DFT results

| Crystal | Space group | System | Method | Electron band mass [m_e] |
|---|---|---|---|---|
| Al2SeS | P3m1 | +1.5% biaxial strain in the (0001) plane | r2SCAN+D3(BJ) | 0.51 |